Calculated properties

At the PBEsol level, Si: the Si(001) surface with 1 C, 3 O and 2 H added, structure ecd5b0 shows an energy from the start of -5.14 eV.